{"compound": "LaCd2", "space_group": "P6/mmm", "method": "LDA", "volume [Å³ per atom]": 24.9}
{"compound": "CrNiSe2", "space_group": "#162", "method": "PBEsol", "remark": "not the ground state", "volume [Å³ per atom]": 15.8}